At the PBEsol level, BeHgSnSe$_4$ in I$\bar{4}$, no. 82 shows a mean electron mass of 0.09 m_e.